Simulation summary

| Crystal | Case | Method | Remark | Result |
|---|---|---|---|---|
| V_O near the a-Al2O3/a-In3GaZn2O8 interface | at a depth of 0.4 Å in amorphous Al2O3 from interface 2, with 2 Al and 2 Zn nearest neighbors | TASK | one site in one model; a metastable level in HSE06; the same calculation in HSE06 missed its lab check | thermodynamic charge-state transition energy (+1/0) measured from the valence band top of amorphous In3GaZn2O8 1.56 eV |
| an O vacancy with added N near the interface of amorphous HfO2 on amorphous In3GaZn2O8 | 0.0 Å into the amorphous HfO2 from interface 2 | HISS | one site in one model; the glass itself may hold the carrier; includes a wider rearrangement of the stack; the same calculation in HSE06 missed its lab check | thermodynamic charge-state transition energy (+2/-1) measured from the valence band top of amorphous In3GaZn2O8 2.65 eV |